Calculated properties

W occupying Si sites at the (211) twin boundary of C11b MoSi₂, one solute atom per 0.85 nm²
functional: RPBE
remark: not checked against measurements
min E_seg vs. substitutional solute in bulk MoSi₂ (E_seg < 0: segregation favored): -2.71 eV

As vacancy near the interface of Al₂O₃ on As-terminated In₀.₅Ga₀.₅As(001), 9.7 Å into the In0.5Ga0.5As from interface 1, the upper As-terminated (001) face of In0.5Ga0.5As against Al2O3, at a site bonded to 2 Ga + 2 In
functional: HISS
remark: one site in one model; not converged with the cell's size; the same calculation in HSE06 missed its lab check
effective electron correlation energy, U_eff, of the defect in charge state 0: -0.05 eV
effective electron correlation energy, U_eff, of the defect in charge state -1: 0.49 eV

amorphous Ga-Zn oxide (Ga:Zn = 1:2), O atom (bonded to 3 Zn; 3.89 Å from the defect) at interstitial H (charge -1; as H on metal; nearest metals Zn at 1.6 Å, Zn at 1.7 Å, Zn at 2.9 Å, Zn at 3.1 Å and Ga at 3.2 Å)
functional: DFT (r2SCAN)
remark: not checked against measurements; a learned potential made the glass; usually not the lowest form at this charge; without the cell's charged background, about 0.2 eV higher per unit of positive charge; with the core hole its sign may differ
O 1s binding energy shift without final-state effects, relative to the O average in the defect-free film: -0.80 eV
defect-induced initial-state shift in the O 1s binding energy of the same atom: -0.30 eV

perovskite-phase SrZrO₃ with 1 gallium substituted for zirconium and 1 hydrogen interstitial for every 8 formula units, lowest arrangement found, stress-free, space group P1, pseudocubic axes a ≤ b ≤ c, single domain at 0 K and fixed strain
functional: DFT (PBEsol)
remark: the same calculation in r2SCAN+rVV10 missed its lab check; the cell is polar, so this may be a frozen ferroelectric's response
average static dielectric constant: 34.7
zero-frequency relative permittivity along a: 31.6
zero-frequency dielectric constant for E ∥ b: 33.1
static k value in the c direction: 39.5

MgO(100) surface without adsorbates, one impact of a neutral 25 eV H atom, incident along the normal, on a line that passes 1.09 Å from O at the top and 1.11 Å from Mg at the top, slab at 0 K, depths below the host's highest atom, negative above it
functional: r2SCAN molecular dynamics
remark: one trajectory, not a mean
projectile kinetic energy at 0.1 fs: 25.05 eV
projectile kinetic energy at 1 fs: 25.13 eV
projectile kinetic energy at 1.9 fs: 25.22 eV
projectile kinetic energy at 2.9 fs: 24.82 eV
projectile kinetic energy at 3.8 fs: 22.41 eV
projectile kinetic energy at 4.8 fs: 20.88 eV

gas-phase reaction WOCl4(NH3) → WOCl4 + NH3
functional: a collision-limit estimate on r2SCAN-D4//PBE0-D3(BJ)
remark: not checked against measurements
log₁₀ of the upper-bound high-pressure-limit rate coefficient in s⁻¹ at 200 °C: 7.4
log₁₀ of the upper-bound high-pressure-limit rate coefficient in s⁻¹ at 300 °C: 9.1
log₁₀ of the upper-bound high-pressure-limit rate coefficient in s⁻¹ at 400 °C: 10.2

the reaction CCH2CH2CCCHCHC* → CCH2CH2C* + CCHCHC* on Ir(111) precovered with 3.9 N per nm², 1.03 nm² cell
functional: rev-vdW-DF2
remark: not checked against measurements
energy change of the surface reaction, each species adsorbed on its own: 0.12 eV

amorphous Ga2O3, Ga atom (bonded to 4 O at 1.81 to 1.92 Å) (the higher in coupling of 2 such), defect-free, quenched sample 8
functional: LAK on r2SCAN geometries
remark: such values missed their lab check; a learned potential made the glass
⁷¹Ga QCC (C_Q): 31.2 MHz

rutile GeO₂, clean (110) surface, ordered monolayer of C6H6O (R-OH → RO* + H*, R = phenyl, H* on a surface anion), 4.2 molecules per nm², 3 per cell
functional: optB88-vdW on rev-vdW-DF2 geometries
remark: this kind of calculation missed its lab check; sensitive to the slab's thickness; such changes were mostly too negative; protons moved, so the layer isn't quite the equation's product
coating-induced work function change Δφ from the vacuum level shift under flat-band conditions: -1.60 eV

tetragonal Al₃Ru₂ (I4/mmm), vacancy-mediated migration of K, on Ru's site, paired with a vacancy of Ru, rich limits set by the pure elements or spontaneous vacancies, ignoring other compounds
functional: DFT (r2SCAN)
remark: this method missed its lab check; may not be converged with the cell's size; diffusion in real samples may be far faster
Q with thermal equilibrium vacancies (Ru-rich limit): 4.92 eV
Q with thermal equilibrium vacancies (Al-rich limit): 3.01 eV

reaction H₂O₂ + Ga(OH)₂(OGaCl₂(H₂O))(H₂O) → GaCl₂(OOH)(H₂O) + Ga(OH)₃(H₂O) in water, undissociated molecules at 1 mol/L in pure water, no explicit solvent
functional: ωB97M-V/C-PCM//B3LYP-D4
remark: checked against only a few measurements
ΔG at 25 °C: 60.8 kJ mol⁻¹

C vacancy with added 4 H near the interface of SiO2 on the polar faces of 4H-SiC, 3.8 Å into the 4H-SiC from interface 1, the Si face, (0001), of 4H-SiC against SiO2
functional: hybrid DFT (HSE06)
remark: one site in one model; not checked against measurements
Eb relative to 4 free H atoms (positive if bound), at fixed charge q = +2: 7.96 eV
Eb relative to 4 free H atoms (positive if bound), at fixed charge q = +1: 7.86 eV
Eb relative to 4 free H atoms (positive if bound), at fixed charge q = 0: 9.76 eV
binding energy (positive if bound) relative to 4 free H atoms (Fermi level at the VBM of 4H-SiC): 7.96 eV
binding energy (positive if bound) relative to 4 free H atoms (Fermi level at mid-gap of 4H-SiC): 9.73 eV
binding energy (positive if bound) relative to 4 free H atoms (Fermi level at the CBM of 4H-SiC): 8.70 eV

Si adatom on Mo(211)
functional: RPBE
remark: the same calculation in r2SCAN+rVV10 missed its lab check on barriers
adatom migration barrier for hopping in the most favorable direction: 0.537 eV
second-lowest directional hopping barrier for surface diffusion: 1.742 eV
energy barrier for the exchange mechanism with a surface atom: 1.559 eV

ZrSi2 (Cmcm), He trapped at a vacancy of Zr, He next to 10 Si, including the vacancy's formation, He taken from He gas, removed Zr referred to the pure element
functional: RPBE on rescaled r2SCAN geometries
remark: not checked against measurements
heat of solution without zero-point correction: 4.33 eV
impurity solution energy after r2SCAN zero-point correction: 4.41 eV

BF* → B* + F* on Rh(100)
functional: r2SCAN+rVV10//rev-vdW-DF2
remark: not checked against measurements
energy change of the surface reaction, each species adsorbed on its own: 0.78 eV

hexagonal GaN, Nᵢ–Sc(Ga) center, charge +2, spin 1/2, about Cs symmetry, nucleus: Sc with 6 N at 2.02 to 2.40 Å, part of the defect, 2.36 Å from the atom with the most spin
functional: hybrid DFT (HSE06)
N↑ − N↓ in the atom's Voronoi cell: 0.021 electrons
atomic s spin population ρs (PAW sphere): -0.001 electrons
p-orbital spin population in the atom's PAW sphere: -0.001 electrons
d-projected spin magnetization within the atom's PAW sphere: 0.017 electrons

Ge dangling bond with two Ge and one Si back-bond near the SiO₂/Si₀.₂₅Ge₀.₇₅(001) interface, the Si₀.₂₅Ge₀.₇₅ relaxed, 0.5 Å into the Si0.25Ge0.75 from interface 2, total charge 0, reaction: Ge-H + H′2 → Ge-H′ + HH′
functional: r2SCAN + harmonic transition-state theory
remark: one path at one site in one model; only H's modes are counted; no tunnelling; the same calculation in HSE06 missed its lab check
hydrogen-to-deuterium isotope effect on the forward reaction rate at 125 °C: 2.8
hydrogen-to-deuterium isotope effect on the forward reaction rate at 400 °C: 2.3
ratio of reverse rate constants for H and D, kr(H)/kr(D), at 125 °C: 3.7
ratio of reverse rate constants for H and D, kr(H)/kr(D), at 400 °C: 2.6

missing O atom near the interface of amorphous HfO₂ with amorphous Al₂O₃, 0.9 Å into the amorphous HfO2 from interface 1, at a site bonded to 1 Al + 2 Hf
functional: hybrid DFT (HSE06)
remark: one site in one model; shallow levels aren't counted; the defect moves or rebonds away from this site; a lower structure may be missing
preferred charge state for a Fermi level at the valence band top of amorphous HfO₂: 2 e
charge state of lowest formation energy at the conduction band minimum of amorphous HfO₂: 0.00 e

gas-phase conversion of YCl₃ to Y(SiHCl₂)Cl₂ via silylation by SiH₂Cl₂ with release of HCl
functional: ωB97M-V//ωB97X-D3(BJ)
remark: not checked against measurements; a species has a lower isomer; an atom bridges the metal and another atom in the product
ΔH_rxn at 298 K: 155.3 kJ mol⁻¹
ΔG_rxn (100 °C, 1 bar): 157.2 kJ mol⁻¹
ΔG_rxn (200 °C, 1 bar): 158.2 kJ mol⁻¹
ΔG_rxn (300 °C, 1 bar): 159.0 kJ mol⁻¹
ΔG_rxn (400 °C, 1 bar): 159.9 kJ mol⁻¹

adsorbed Al(CH₂CHCH₂)I on Al-terminated Ni₂Al₃(10-11)
functional: rev-vdW-DF2
remark: some starts fell apart, so it may be short-lived
shortest Al(adsorbate)–Al(surface) bond length: 2.69 angstrom
shortest adsorbate-to-substrate C–Al bond distance: 2.04 angstrom
shortest adsorbate-to-substrate I–Al bond distance: 2.77 angstrom
d_max(Al-C) within the adsorbate: 2.54 angstrom
longest C-C bond length in the adsorbate: 1.54 angstrom
d_Al–I of the adsorbed species: 2.85 angstrom

the aqueous cleavage of the Mo-O bond of MoO2(OH)-OMoO2OH (a cluster model of MoO3) by HF, no further explicit waters, etchant at 1 mol/L, a path on which the metal first binds the new group
functional: B3LYP-D4/C-PCM
remark: this method missed its lab check; the metal has fewer neighbors than in many solids, so may react far more easily than its film; the metal may hold too few waters; ωB97M-V's barriers on metals are below measured ones; forms with a further bridge, which can be much lower, were left out
Gibbs energy change at 25 °C on going from the structure at the foot of the ωB97M-V barrier to the one at its top: 46.5 kJ mol⁻¹

reaction H2* → 2 H* on Al-terminated RuAl(100) precovered with 7.4 CH3 per nm², 1.07 nm² cell
functional: optB88-vdW//rev-vdW-DF2
remark: the same calculation in rev-vdW-DF2 missed its lab check on clean surfaces' barriers; a stray imaginary mode, so a lower structure may lie near
activation barrier relative to the adsorbed reactant: 1.05 eV

unsupported 6-cation-layer Hf₀.₅Zr₀.₅O₂ (001) slab cleaved from the monoclinic P21/c phase, Hf and Zr in alternate planes, 2×1 cell, bare, doped with 1 La for Hf and 1 F for O per 53 Å² cell, dopants in the outermost cation layer at the face with the lower vacuum level before doping
functional: LDA on r2SCAN+rVV10 geometries
remark: the same calculation in r2SCAN+rVV10 missed its lab check
segregation energy relative to the film center (negative if favorable): -2.176 eV per La

orthorhombic IrSi (Pnma), Heᵢ, under 1 bar of He, if no compound forms
functional: RPBE on rescaled r2SCAN geometries
remark: not checked against measurements
common logarithm of the equilibrium He-to-host atom ratio in solid solution at 100 °C: -54.6
common logarithm of the equilibrium He-to-host atom ratio in solid solution at 400 °C: -33.4
common logarithm of the equilibrium He-to-host atom ratio in solid solution at 800 °C: -23.5